DFT results

Calculations on oxygen vacancy with incorporated nitrogen near the interface of amorphous SiO2 on amorphous InGaZnO4, model 2 (0.5 Å into the amorphous SiO2 from interface 2) with HSE (remark: one site in one model; includes a wider rearrangement of the stack; not checked against measurements) yield a binding energy of N relative to a free N atom (positive if bound), charge state +2 before and after binding of 3.36 eV, a binding energy of N relative to a free N atom (positive if bound), charge state 0 before and after binding of 4.93 eV, an Eb(N) at EF = EV of a-InGaZnO4 (vs. free N atom, Eb > 0 means bound) of 4.90 eV, an energy required to remove the N atom to a free atom, with the Fermi level at midgap of amorphous InGaZnO4 of 3.58 eV and a nitrogen binding energy (positive when bound, relative to the free atom) for EF at the bottom of the conduction band of amorphous InGaZnO4 of 5.35 eV.
With HSE, we obtain for oxygen-vacancy–nitrogen complex near the interface of an amorphous HfO2 film on amorphous InGa3Zn2O8 (0.2 Å into the amorphous HfO2 from interface 1) (remark: one site in one model; includes a wider rearrangement of the stack; a lower structure may be missing; the passivant doesn't stay bonded at the defect; not checked against measurements) an Eb(N) at EF = EV of a-InGa3Zn2O8 (vs. free N atom, Eb > 0 means bound) of 7.68 eV and an energy required to remove the N atom to a free atom, with the Fermi level at midgap of amorphous InGa3Zn2O8 of 4.82 eV.
With HSE, we obtain for a complex of one oxygen vacancy and one added nitrogen atom near the boundary between an amorphous Al2O3 film and bixbyite-phase In2O3(001) (5.2 Å into the amorphous Al2O3 from interface 1) (remark: one site in one model; a nearby site is lower; a lower state of another sort isn't counted; a lower structure may be missing; includes a wider rearrangement of the stack; not checked against measurements) a binding energy of N relative to a free N atom (positive if bound), charge state +2 before and after binding of 5.05 eV.
With r²SCAN, we obtain for oxygen-vacancy–nitrogen complex near the interface of an amorphous Al2O3 film on amorphous InGaZnO4 (2.0 Å into the amorphous Al2O3 from interface 2) (remark: one site in one model; a lower structure may be missing; its depth differs with its charge; not checked against measurements) a binding energy of N relative to a free N atom (positive if bound), charge state +2 before and after binding of 1.12 eV, an Eb(N) at EF = EV of a-InGaZnO4 (vs. free N atom, Eb > 0 means bound) of 1.12 eV and an energy required to remove the N atom to a free atom, with the Fermi level at midgap of amorphous InGaZnO4 of 1.44 eV.
Calculations on oxygen-vacancy–nitrogen complex near the interface of an amorphous Al2O3 film on amorphous InGaZn4O7 (0.4 Å into the amorphous Al2O3 from interface 2) with r²SCAN (remark: one site in one model; a nearby site is lower; a lower state of another sort isn't counted; includes a wider rearrangement of the stack; an unsure charge correction; a lower structure may be missing; not checked against measurements) yield an Eb(N) at EF = EV of a-InGaZn4O7 (vs. free N atom, Eb > 0 means bound) of 1.78 eV, an energy required to remove the N atom to a free atom, with the Fermi level at midgap of amorphous InGaZn4O7 of 2.68 eV and a nitrogen binding energy (positive when bound, relative to the free atom) for EF at the bottom of the conduction band of amorphous InGaZn4O7 of 4.57 eV.
Calculations on oxygen-vacancy–nitrogen complex near the interface of an amorphous Al2O3 film on amorphous InGa3Zn2O8 (1.1 Å into the amorphous InGa3Zn2O8 from interface 1) with HISS (remark: one site in one model; a lower structure may be missing; includes a wider rearrangement of the stack; an unsure charge correction; its depth differs with its charge; not checked against measurements) yield an Eb(N) at EF = EV of a-InGa3Zn2O8 (vs. free N atom, Eb > 0 means bound) of 6.80 eV and an energy required to remove the N atom to a free atom, with the Fermi level at midgap of amorphous InGa3Zn2O8 of 2.98 eV.